{"formula": "rutile SnO2", "sg": "#136", "case": "N dopant on an O site, charge +1, spin 1, about Cs symmetry, nucleus: Sn with 5 O at 1.97 to 2.07 Å and 1 N at 2.14 Å, 2.14 Å from the atom with the most spin", "xc": "PBEsol on HSE06 geometries", "remark": "this charge is never the stable one; the isotropic part lacks core polarization", "isotropic ¹¹⁹Sn hyperfine coupling constant A_iso [MHz]": 212, "anisotropic ¹¹⁹Sn hyperfine coupling constant b (A∥ = a + 2b) [MHz]": 2.86}